Computed values

Crystal  Symmetry  Case  Functional  Frequency ω at which the normalized cumulative κL of 100 nm grains reaches 50% [cm^-1]  Frequency ω at which the normalized cumulative κL of 100 nm grains reaches 90% [cm^-1]
MgWO₄  P2/c, No. 13  600 K  r2SCAN  77  429